Computed values

Within DFT-PBE, the (11-20) surface of SnGe4C (space group P3m1) (3.9 Å film) is found to have a density of electronic states g(E) within roughly 0.2 eV on either side of the Fermi level of 0.701 states/eV per atom.
Within DFT-PBEsol, TiVGe$_{2}$ (100) (space group Imm2, No. 44) (d$_{slab}$ = 4.8 Å) is found to have a density of electronic states g(E) within roughly 0.2 eV on either side of the Fermi level of 0.926 states/eV per atom.